DFT results

1. ligand redistribution WOF₄(g) + SiH₂I₂(g) → WOF₃I(g) + SiH₂FI(g): PBE0-D3(BJ)//ωB97X-D3(BJ) (remark: not checked against measurements) ΔH_rxn at 298 K -12.2 kJ mol⁻¹
2. molybdenum monocarbide (MoC) (space group P6̄m2, no. 187), solute Cd atoms, element-rich limits at μi = μi(pure element) or where a vacancy formation energy reaches zero, other compounds neglected: DFT (r2SCAN) (remark: this method missed its lab check) Mo-rich equilibrium activation enthalpy of diffusion via V_Mo, with its most stable site as the zero of energy 8.74 eV, Q (V_Mo mechanism, equilibrium, C-rich, from the most stable site) 8.31 eV